At the PBE level, the (100) surface of Si3C2Ge (C2) (5.1 Å film) shows a surface energy γ of 1.05 J/m2. At the PBEsol level, the (100) polar orthorhombic hafnium oxide surface (Pca21) (5.2 Å thick film) shows a surface energy γ of 1.47 J/m2. According to PW91, the (110) PtSn4 surface (Ccce) (8.5 Å thick film) (remark: doubtful: it includes the strain energy of another functional's geometry) has a surface energy γ of 0.51 J/m2. According to PET-MAD-S 1.6 (machine-learned potential), the (010) surface of ZrTiW2N2 (Amm2) (3.5 Å film) has a surface energy γ of 2.66 J/m2. According to PBE, the (11-20) Ca2P surface (R-3m) (10.4 Å thick film) has a surface energy γ of 0.64 J/m2. At the PET-OMat-S (machine-learned potential) level, the (111) surface of Cs2SnI6 (Fm-3m) (20.9 Å film) shows a surface energy γ of 0.03 J/m2. According to PBEsol, the (10-10) Ni6Ge2P surface (P-62m) (21.2 Å thick film) has a surface energy γ of 1.86 J/m2. At the PBE level, the (10-10) h-magnesium oxide surface (18.3 Å thick film) shows a surface energy γ of 1.07 J/m2. When MgO (Fm-3m) is measured, the mean surface energy is 1 J/m² (298 K). According to r2SCAN, the (11-20) Ag2Al5 surface (R-3m) (5.7 Å thick film) (remark: doubtful: it includes the strain energy of another functional's geometry) has a surface energy γ of 0.94 J/m2. At the PBEsol level, the (111) α-iron surface (7.2 Å thick film) shows a surface energy γ of 3.22 J/m2. As measured, Fe (Im-3m) has a mean surface energy of 1.95 J/m² (in ultra high vacuum or helium). At the r2SCAN level, the (11-20) Mg2Zn2S3Se surface (P3m1) (9.9 Å thick film) shows a surface energy γ of 0.54 J/m2. According to LDA, the (110) surface of NiCuSe2S2 (P2/m) (8.7 Å film) (remark: doubtful: it includes the strain energy of another functional's geometry) has a surface energy γ of 0.45 J/m2. At the PBEsol level, the (001) lithium iron(III) oxide surface (I41/amd) (8.1 Å thick film) shows a surface energy γ of 0.71 J/m2. According to PET-OMat-S (machine-learned potential), the (010) CuInSeS surface (Cc) (8.0 Å thick film) has a surface energy γ of 0.35 J/m2. According to PBE, the (010) face of brookite (titanium dioxide) (13.9 Å thick film) has a surface energy γ of 0.82 J/m2. Experiment gives TiO2 (brookite, Pbca) a mean surface energy of 1 J/m² (calorimetry). At the PW91 level, the (11-20) surface of Cd5S4Se (R3m) (6.2 Å film) (remark: doubtful: it includes the strain energy of another functional's geometry) shows a surface energy γ of 0.43 J/m2. At the PBE level, the (100) surface of Pb3CdTe4 (C2/m) (21.9 Å film) (remark: doubtful: it includes the strain energy of another functional's geometry) shows a surface energy γ of 0.31 J/m2. At the MACE-MPA-0 (machine-learned potential) level, the (010) Ga3AlP2As2 surface (Cm) (9.9 Å thick film) shows a surface energy γ of 0.67 J/m2. According to PBE, the (010) W2SiGe3 surface (Amm2) (7.0 Å thick film) has a surface energy γ of 1.75 J/m2. At the PET-OMat-S (machine-learned potential) level, the (100) Li2Sr2CTe surface (Pmn21) (6.2 Å thick film) shows a surface energy γ of 0.12 J/m2. At the r2SCAN level, the (110) VTaC2 surface (P4/mmm) (4.4 Å thick film) (remark: doubtful: it includes the strain energy of another functional's geometry) shows a surface energy γ of 1.65 J/m2. According to PBE+D3(BJ), the (11-20) surface of GaAl2PAs2 (P3m1) (5.9 Å film) (remark: doubtful: it includes the strain energy of another functional's geometry) has a surface energy γ of 1.00 J/m2. According to PBEsol, the (010) lithium cuprate surface (Immm) (5.5 Å thick film) has a surface energy γ of 0.70 J/m2. At the PET-MAD-S 1.6 (machine-learned potential) level, the (110) Ta2V3CN4 surface (I4/mmm) (4.2 Å thick film) shows a surface energy γ of 1.01 J/m2.